First-principles data

DFT-HSE06 run on In2Ga3As4Sb [R3m], -2% biaxial strain in the (0001) plane finished: calculated band gap = 0.0 eV
DFT-PBEsol run on Cu₂InNi [No. 119] finished: DOS near EF (about ±0.2 eV) = 0.456 states/eV per atom, mean Fermi velocity ⟨vF⟩ = 7.089 10⁵ m/s, Voigt–Reuss–Hill shear modulus = 41.27 GPa, E_VRH = 113.4 GPa, elastic modulus C11 = 181.4 GPa, elastic modulus C12 = 123.8 GPa
DFT-HSE06 run on ScTa₅ [No. 65] finished: DOS near EF (about ±0.2 eV) = 1.072 states/eV per atom
DFT-PBEsol run on CuPdSb₂ [No. 164] finished: lowest zone-center optical phonon frequency (negative if imaginary) = 93.05 cm⁻¹, ab-plane electron-phonon resistivity at 300 K = 10.95 micro-ohm cm, 300 K lattice-scattering resistivity along c = 15.32 micro-ohm cm, total EPC strength λ = 0.456, electron mean free path (EMFP) at 300 K = 9.084 nm
DFT-PBEsol run on GaO₃Sn [No. 162] finished: calculated direct band gap = 1.323 eV
DFT (LDA) run on O₈RbS₂Sc [No. 164] finished: bulk modulus K = 39 GPa
optB86b-vdW run on WPd3 [I4/mmm], at 5 GPa finished: mean atomic volume = 14 A^3/atom
DFT-PBEsol run on zircon-type O₄SiZr, (110) plane strained biaxially by +2% finished: total energy per atom referenced to zero strain = 8.106 meV/atom, average in-plane normal stress (+ tensile, − compressive) = 6.075 GPa
DFT-HSE06 run on AgCu2SbO4 [I-42m] finished: calculated band gap = 0.2 eV
DFT-PBEsol run on ScTlZr₄ [No. 65] (remark: without LO-TO splitting) finished: ω_max(Γ) = 201 cm⁻¹
WC run on BiBr₆MgTl [No. 149] finished: orientationally averaged effective hole mass (harmonic average) = 2.442 m₀
DFT-HSE06 run on LaNi2P2 [I4/mmm], on the lattice of ZrNi2P2 finished: lowest zone-center optical phonon frequency (negative if imaginary) = 193.3 cm⁻¹
DFT-PBEsol run on Au₃Sc₄ [No. 166] finished: bulk modulus K = 93 GPa
DFT-PBEsol run on B₂CMg₂ [No. 12] finished: heat of formation = 0.4 eV/atom
DFT-HSE06 run on GeSi3 [P-4m2], +4.5% shear strain between [100] and [001] finished: calculated band gap = 0.7 eV
r2SCAN+D3(BJ) run on Cd₅Se₃Te₂ [No. 160], uniaxial strain ε = +1.5% along [0001] finished: total energy per atom referenced to zero strain = 1.210 meV/atom, uniaxial stress σ (positive in tension) = 0.849 GPa
DFT-PBEsol run on CaCd₄Se₆Sr [No. 5] finished: Debye temperature ΘD from the average sound velocity = 246.0 K
HISS run on CdGa₄Sb₄Se [No. 160] finished: calculated band gap = 1.1 eV
DFT-HSE06 run on Cs₂SSe₃Sn₂Sr [No. 8] finished: largest normal-mode wavenumber at the simulation cell's Brillouin-zone center = 233.2 cm⁻¹, mixing enthalpy with respect to C2/m Cs₂SrSn₂Se₄ and C2/m Cs₂SrSn₂S₄ = 3.806 meV/atom
LDA+SOC run on SeV [No. 194], (0001)-plane biaxial strain: -2.4%, cell clamped out of plane (remark: not the ground state) finished: DOS near EF (about ±0.2 eV) = 1.336 states/eV per atom, maximum site-projected spin moment = 1.913 μB, largest orbital moment magnitude on any atom = 0.041 μB
DFT-PBEsol run on O₂Si [No. 5] finished: largest normal-mode wavenumber at the simulation cell's Brillouin-zone center = 1193 cm⁻¹
revTPSS run on As₂LaPt₂ [No. 139] finished: calculated band gap = 0.0 eV
PBEsol+D3(BJ) run on HgSb2S4 [C2/m] (remark: doubtful: it includes the strain energy of another functional's geometry) finished: heat of formation = -0.3 eV/atom
DFT (LDA) run on H₆IrMgNa [No. 216] finished: average electronic part of the relative permittivity = 4.488, long-wavelength refractive index n∞ averaged over polarisation directions = 2.119, birefringence (ne − no) = 0.000